DFT results

HfLa2BaO6 (space group R3) (lattice parameters set to SrLa2HfO6 values) was studied in PBEsol, where its calculated lowest direct bandgap equals 4.308 eV.
ZrZn2O4 (space group Imma) was studied in HSE06, where its calculated lowest direct bandgap equals 4.379 eV.